Calculated properties

At the optB88-vdW level, a neutral N vacancy (site 4 of 6) in Ga2B5N6As (Cm) (42-atom cell) shows a theoretical maximum gap around the Fermi energy of 1.124 eV and a theoretical E$_{LUMO}$ − E$_{HOMO}$ of 0.000 eV.
According to HSEsol, monoclinic ordered In$_{0.4}$Al$_{0.6}$As (Cm) has a theoretical maximum gap around the Fermi energy of 1.701 eV and a theoretical E$_{LUMO}$ − E$_{HOMO}$ of 1.701 eV.